First-principles data

Calculations on C14H30Cl2N4O8 (P1) (at 2 GPa) with PBEsol+D3(BJ) yield a calculated band gap of 4.8 eV. With vdW-DF, we obtain for AlIr6Zn5 (Immm) (-2% uniaxial strain along [100]) a density of states within about 0.4 eV of the Fermi level of 0.686 states/eV per atom. Calculations on AgLaBaSe3 (P2_1/m) with r²SCAN yield a volume of 30 Å³/atom. Calculations on MnPdSrGe2 (I-4m2) with SCAN yield a density of states within about 0.2 eV of the Fermi level of 0.377 states/eV per atom, a spin polarisation near the Fermi level of 31.28 % and a largest spin moment on one atom of 3.599 μB. With TASK, we obtain for beta-molybdenum digermanide (-1.5% uniaxial strain along [100]) a density of states within about 0.2 eV of the Fermi level of 0.139 states/eV per atom. With PBEsol, we obtain for Zr6C (P-31m) a density of states within about 0.2 eV of the Fermi level of 0.967 states/eV per atom, a shear modulus (Hill average) of 48.11 GPa, a Young's modulus (Hill average) of 125.5 GPa, an elastic constant C11 of 178.1 GPa, an elastic constant C12 of 69.38 GPa and an elastic constant C13 of 73.08 GPa. Calculations on W4AlGeC2 (P-6m2) with HSE06 (remark: without LO-TO splitting) yield a highest zone-center phonon of 636 cm-1. Calculations on Pt5Ni2RhRu2 (R-3m) with r²SCAN yield a volume of 14 Å³/atom.